Compound  Symmetry  Case  lab value  Functional  Remark  Result
Ge2NiSnSr  I4mm  -  -  r2SCAN meta-GGA  -  density of states within about 0.4 eV of the Fermi level 0.353 states/eV per atom
CsPO2H2  Pnma  (010) surface, 9.9 Å film  -  HSE06 hybrid DFT  -  calculated smallest direct gap 5.757 eV
CuInS2 (copper indium sulfide)  Pnma  (100)-oriented surface, d_slab = 6.4 Å  CuInS2 (I-42d): ionisation energy = 5.05 eV  HSE03+SOC  -  ionization energy 6.35 eV
As2TiZr  P-3m1  -  -  GGA-PBEsol  without LO-TO splitting  top optical phonon 300 cm-1
AlInTe2  R3m  (11-20)-oriented surface, d_slab = 10.1 Å  -  GGA-PBEsol  -  ionization energy 4.62 eV
As5Sb3Te6  Pm  -  -  HSE06 hybrid DFT  -  calculated band gap 0.00 eV
Hf6C5O  C2/m  -  -  SevenNet-0 (machine-learned potential)  -  energy of formation -1.32 eV/atom
GaPtV  I4mm  -  -  BEEF-vdW  -  density of states within about 0.4 eV of the Fermi level 0.796 states/eV per atom
Pt5Se3S  P1  -  -  GGA-PBEsol  -  volume 17.9 Å³/atom
AgGaLaSc  F-43m  V_Ag[0], vs. pure elements, 32 atoms/cell  -  HSE06 hybrid DFT  doubtful: it includes the strain energy of another functional's geometry  defect formation energy 0.66 eV
Mn3Si (trimanganese silicide)  Pmmn  (001)-oriented surface, d_slab = 8.5 Å  -  GGA-PBEsol  doubtful  net moment 0.57 μB/atom
Sr8MgIn2  Immm  (010) surface, 9.6 Å film  -  TM  -  work function 2.54 eV
HfInNiPt  -  (110)-oriented slab, ca. 9 Å thick, outermost indium exchanged for cadmium  -  r2SCAN meta-GGA  -  density of states within about 0.2 eV of the Fermi level 0.507 states/eV per atom
AsGa7P4Sb2  Cm  As_Sb[0] (site 2 of 2), vs. pure elements, 28 atoms/cell  -  HSE06 hybrid DFT  doubtful: it includes the strain energy of another functional's geometry  defect formation energy -0.63 eV
HfSi6TaZr  P2  Hf_Ta[0], calculated in a cell of 36 atoms  -  HSEsol  -  density of states within about 0.4 eV of the Fermi level 0.239 states/eV per atom
Sr2Ta2O7 (strontium pyrotantalate)  Cmcm  K_Sr (12-fold site), substituted fraction x = 1/8  -  optB88-vdW  doubtful: it includes the strain energy of another functional's geometry  substitution energy 4.47 eV